Simulation summary

(111) slab in vacuum with 5 cation layers cut from bulk rhombohedral HfO₂ (space group R3), indexed on a 5.1 × 5.1 × 5.1 Å cell, with 4 H2O taken up on each face per 44 Å² cell, faces named by its polarization as cut by r2SCAN+rVV10 (remark: not checked against measurements; the film left that phase as it relaxed, and what it became depends on the search) → excess normal force per unit width per face along the 7.13 Å cell edge (positive in tension) 5.26 N/m, excess stress per surface transverse to the 7.13 Å cell edge (positive values tensile) -6.53 N/m, absolute excess shear stress per surface along the 7.13 Å lattice vector 2.07 N/m